Computed values

Q: What does HSE06 hybrid DFT give for Ba₃SnSi₂O₉ [No. 15]?
A: The computed minimum direct energy gap is 4.84 eV.

Q: What does HSE06 hybrid DFT give for Ba₃GaS₄Cl [No. 140]?
A: The computed minimum direct energy gap is 3.99 eV.

Q: What does HSE06 hybrid DFT give for Cs₂LiYF₆ [No. 225]?
A: The computed minimum direct energy gap is 9.65 eV.

Task: estimate the r2SCAN meta-GGA result for platinic oxide (PtO₂) [No. 227].
Answer: computed minimum direct energy gap 2.23 eV

Task: estimate the HSE06 hybrid DFT result for YAgTe₂ [No. 156].
Answer: computed minimum direct energy gap 2.41 eV

Q: What does HSE06 hybrid DFT give for SnClF [Pnma]?
A: The computed minimum direct energy gap is 4.18 eV.

Q: What does HSE06 hybrid DFT give for ScInSe2 [R-3m]?
A: The computed minimum direct energy gap is 1.45 eV.

Q: What does HSE06 hybrid DFT give for Cs2CaF4 [I4/mmm]?
A: The computed minimum direct energy gap is 8.47 eV.

Q: What does HSE06 hybrid DFT give for LiInBr₄ [No. 82]?
A: The computed minimum direct energy gap is 4.08 eV.

Q: What does r2SCAN meta-GGA give for ordered NaBeAs₀.₅P₀.₅ [No. 99]?
A: The computed minimum direct energy gap is 1.91 eV.

Task: estimate the HSE06+D3 result for Cu₄CdSeI₄ [No. 119].
Answer: computed minimum direct energy gap 1.74 eV, crystallographic density Dx 6.07 g cm⁻³ and energy above the convex hull of competing phases 36 meV atom⁻¹

Q: What does HSE06 hybrid DFT give for dipotassium trimolybdate (K₂Mo₃O₁₀) [No. 15]?
A: The computed minimum direct energy gap is 4.82 eV.